{"formula": "atomic Si adsorbed on Si-terminated tetragonal MoSi2(112)", "xc": "rev-vdW-DF2", "shortest bond from adsorbate Si to surface Si [Å]": 2.50, "shortest bond from adsorbate Si to surface Mo [Å]": 2.93}
{"formula": "SiF3 adsorbed on the (010) surface of NiSi with mixed Ni/Si termination (lattice parameters b < a < c)", "xc": "rev-vdW-DF2", "shortest bond from adsorbate Si to surface Si [Å]": 2.34, "longest F-Si bond length within the adsorbate [Å]": 1.61}
{"formula": "SiCH3 adsorbed on Si-terminated TiSi2(111) (Strukturbericht C54)", "xc": "rev-vdW-DF2", "shortest bond from adsorbate Si to surface Si [Å]": 2.37, "shortest bond from adsorbate Si to surface Ti [Å]": 2.60, "C-H bond length within the adsorbate [Å]": 1.10, "C-Si bond length within the adsorbate [Å]": 1.89}